Calculated properties

rVV10 run on Sn2TiTe6 in R-3 (remark: doubtful: it relaxed to a cell whose proportions differ from the given one's by over 8%) finished: average DOS within approximately ±0.2 eV of the Fermi level = 0.785 states/eV per atom, Hill shear modulus = 8.20 GPa, Hill Young's modulus EH = 22.96 GPa, c11 = 62.76 GPa, c12 = 26.43 GPa, c13 = 31.16 GPa